Calculated properties

compound  symmetry  functional  ΔHf [eV atom⁻¹]
MnTa₅  Cmmm, orthorhombic  RPA@r²SCAN  0.0